Crystal; Space group; Case; Method; Remark; Result
amorphous In-Zn mixed oxide with a molar In-to-Zn ratio of 2:1; -; O atom (bonded to 3 In and 1 Zn at 2.10 to 2.23 Å), defect-free quenched configuration #3; LAK on r²SCAN geometries; "such values missed their lab check; a learned potential made the glass"; ¹⁷O quadrupole coupling C_Q (eQV_zz/h) -1.92 MHz
zinc blende GaN with Ca on 12.5% of the cation sites and Sn on 12.5% of the cation sites; -; stress-free, one quasi-random Ga36Ca6Sn6N48 cell; r²SCAN+rVV10; -; "ECN(N) 3.7; average length of bonds to N 1.982 Å"
amorphous In-Ga mixed oxide with a molar In-to-Ga ratio of 2:1; -; O atom (bonded to 2 In and 2 Ga at 1.89 to 2.27 Å), defect-free quenched configuration #3; r²SCAN with semicore states; "such values missed their lab check; a learned potential made the glass; the sign means little, as η is near 1"; ¹⁷O quadrupole coupling C_Q (eQV_zz/h) 3.15 MHz
α-quartz SiO2(0001) with 9.7 geminal silanols per nm² after 9.7 OH per nm² were exchanged for F; -; one impact of a neutral 25 eV Ar atom, at normal incidence onto a 0 K slab, aimed 0.1 Å from the highest Si, flight line 0.91 Å from F (1.3 Å above the top) and 0.10 Å from Si (at the top), depth below the top host atom, heights above it negative; r²SCAN molecular dynamics; "the total energy wasn't well conserved; one trajectory, not a mean"; "projectile kinetic energy at 63.9 fs 1.95 eV; projectile kinetic energy at 127.5 fs 0.32 eV; projectile kinetic energy at 210.1 fs 0.31 eV; projectile kinetic energy at 251.5 fs 0.32 eV; projectile kinetic energy at 334.7 fs 0.34 eV"
GaN; -; complex formed by scandium on the gallium site and silicon on the gallium site, C1-symmetric defect with net charge +1; DFT-r2SCAN; -; "average Si–N bond length over 4 bonds to the defect Si 1.775 Å; net spin magnetic moment 0 μ_B"
aqueous conversion of [Co(C3H4N2)2(OH)(H2O)2]⁺ (trigonal bipyramidal, quartet, ligand bound by 2 ring N, protonated at ring N ×2) to [Co(C3H4N2)2(OH)(H2O)]⁺ (tetrahedral, quartet, ligand bound by 2 ring N, protonated at ring N ×2); -; "balanced by liquid water; ligand, in any protonation state: imidazole"; ωB97M-V/SMD//B3LYP-D4 with 12 explicit outer waters and a learned potential's vibrations; "not checked against measurements; unsure by about 10 kJ/mol"; standard ΔG at 25 °C 21.0 kJ mol⁻¹
the reaction Al(C2H5)(EtCp)* → Al(C2H5)* + (EtCp)* on Al-terminated Ni2Al3(10-11); -; -; rev-vdW-DF2; "the saddle has no imaginary mode on a rigid slab; the barrier may be too low, as DFT didn't follow the whole path"; "TS Al···C distance (bond cleavage) 2.58 Å; q_Bader(ads) at the TS -1.70 e; ZPE correction to the forward barrier -0.01 eV"
gas-phase dissociative ionization e⁻ + Ni(OH)(iPr-amd) → Ni(iPr-amd)⁺ + OH + 2 e⁻; -; iPr-amd: N,N'-diisopropylacetamidinato; r²SCAN-D4//ωB97X-D3(BJ); not checked against measurements; thermodynamic energy threshold E_thr at 0 K 10.03 eV
reaction 5/2 AlH3(N(CH3)3)(g) + 1/4 [CuCl]4(g) → CuAl2(s) + 1/2 AlHCl2(g) + 5/2 N(CH3)3(g) + 7/2 H2(g); -; -; CCSD(T) with measured sublimation enthalpies and rev-vdW-DF2's formation energy of the solid; -; heat of reaction at 298 K (ΔH) -0.87 eV
cubic La2O3; Ia-3; hydrogen on the oxygen site; DFT-r2SCAN; this charge state isn't settled; "nearest-neighbour distance d_NN of H (neighbour: La), charge 0 2.44 Å; displacement of H from the lattice site in charge state 0 0.12 Å"
amorphous InGaZnO_x (In/Ga/Zn molar ratio 1/4/1); -; O atom (bonded to 3 Ga at 1.86 to 1.89 Å), defect-free quenched configuration #4; LAK on r²SCAN geometries; "such values missed their lab check; a learned potential made the glass"; ¹⁷O quadrupole coupling C_Q (eQV_zz/h) 5.45 MHz
ZrO2(-111) (monoclinic, hydroxylated, 4.5 bridging OH/nm²); -; "band of the Hf-O stretch of O bonded to Hf and three Zr (mixed with the Zr-O stretch of O bonded to Hf and three Zr; Zr-O stretch of O bonded to Hf and Zr; one mode per cell) at the reacting site before the step O-H* + O-HfCl3* → (O)2HfCl2* + HCl (earlier: HfCl4 binds at O-H and loses Cl as HCl), 1.3 nm² per periodic cell"; rev-vdW-DF2; "such values missed their lab check in r2SCAN+rVV10; less sure, as it couples to atoms that were held"; harmonic normal-mode frequency 514 cm⁻¹
rhombohedral LaAlO3; R-3c; indium on the lanthanum site; r²SCAN with HSE06 band edges; a further charge may be stable; "max. stable charge state q 0.00 e; minimum stable charge q_min -2 e"
AlF3(s); R-3c; etch reaction AlF3(s) + 2 CH3COOH(g) → AlF(CH3COO)2(g) + 2 HF(g); ωB97M-V//r²SCAN+rVV10; only r2SCAN+rVV10 has a lab check's verdict; overall energy of reaction per atom etched 2.83 eV
Si(111), with one F on each top Si atom; -; "etch step (*Si)SiF3 + Br(g) → *Si• + SiBrF3(g) (Br• breaking the last Si-Si back bond; once the site has reacted with 2 F2), 1.15 nm² cell"; transition-state theory on HSE06-D3(BJ)//r²SCAN+rVV10; "this method missed its lab check on barriers; an adsorbed atom starts beneath the surface; its electronic state is in doubt; semilocal DFT tends to lower or remove radicals' barriers; without the halogen atom's spin-orbit coupling"; "log10 of the rate of passing over the activation barrier in s⁻¹ per available site, gas reactant at 1 Torr, 25 °C -2.6; log10 of the rate of passing over the activation barrier in s⁻¹ per available site, gas reactant at 1 Torr, 250 °C 0.2; log10 of the rate of passing over the activation barrier in s⁻¹ per available site, gas reactant at 1 Torr, 600 °C 1.8"
dissociation of adsorbed CH3CH into adsorbed CH3C and H on Ni/Si-terminated NiSi(010) (b < a < c setting); -; -; harmonic transition-state theory on r²SCAN+rVV10//rev-vdW-DF2; the same calculation in rev-vdW-DF2 missed its lab check on barriers; "log10 k_f(200 °C) in s⁻¹ 4.7; log10 k_f(300 °C) in s⁻¹ 6.2; log10 k_f(400 °C) in s⁻¹ 7.2; log₁₀(k_−1/s⁻¹), reverse step, per site with θ = 1 for each reacting adsorbate, T = 300 °C 6.7"
gaseous SiMe(OEt); -; name: ethoxo(methyl)silicon; binary-encounter-Bethe (BEB) theory on Hartree-Fock orbitals with an ωB97M-V threshold; this method missed its lab check; peak electron-impact total ionization cross section (TICS) 13.1 Å²
Nb substituting for Zr in amorphous Cu50Zr50; -; averaged over the different sites; DFT-r2SCAN; a learned potential made the glass; "net atomic charge of Nb from Bader analysis 0.12 e; volume assigned to niobium by Bader partitioning of the charge density 20.0 Å3; Nb magmom 0.5 μ_B; d_NN of Nb 2.74 Å"
hafnon (HfSiO4); -; complex formed by boron on the silicon site and phosphorus on the silicon site, charge 0, Cs symmetry, atom: the defect's B, with 4 O as neighbours; DFT-r2SCAN; -; "ω_E (stiffest axis, all other atoms clamped) 794 cm⁻¹; middle principal Einstein frequency of the atom with the rest of the lattice held fixed 715 cm⁻¹; Einstein-oscillator wavenumber ν̃_E for one atom vibrating along its axis of smallest force constant in an otherwise rigid lattice 714 cm⁻¹"
Ge on Si's site near the interface of SiO2 on Si0.5Ge0.5(001) strained to Si; -; 2.2 Å into the amorphous SiO2 from interface 1, at a site bonded to 4 O, Fermi level at the VBM of Si0.5Ge0.5, against Ge and Si; DFT-HSE06; "one site in one model; not checked against measurements"; E_form(q = 0) 3.70 eV
cubic diamond (C); -; substitutional gold dopant, charge +2, spin 1/2, about C3v symmetry, nucleus: C with 3 C at 1.50 Å and 1 Au at 1.89 Å, with the most spin; r²SCAN on HSE06 geometries; in a test radical the isotropic part was over 25% off the all-electron value; "carbon-13 contact hyperfine coupling 96.4 MHz; b(¹³C) (where A∥ = a + 2b) 53.4 MHz"
the reaction Rh(CH2CHCH2)3* → Rh(CH2CHCH2)2(CH2CHCH)* + H* on Rh(211) precovered with 7.9 NH per nm²; -; 1.78 nm² cell; harmonic transition-state theory on rev-vdW-DF2; "this method missed its lab check on clean surfaces' barriers; the layer rearranges into a higher form than its reference, and a lower one may exist; the barrier may be too low, as DFT didn't follow the whole path; may be too fast, as any rise to the separated fragments isn't counted"; log₁₀ of the reaction probability per gas-surface collision at 300 °C, without blocking by the layer -0.4
β-Si3N4(10-10) with 4.5 NH2 and 4.5 NH per nm², after replacing 0.8 NH2 per nm² by Cl; -; 1.32 nm² cell; r²SCAN+rVV10; -; ΔV_vac relative to the unmodified surface, referenced to the bulk-like potential in the slab interior 0.33 eV
Ni atom dissolved interstitially in amorphous GeSe; -; energetically preferred site of each cell, arithmetic mean over cells; DD-PBE0 on r²SCAN geometries; "not checked against measurements; a learned potential made the glass"; transition level ε(0/−) measured from the VBM 0.97 eV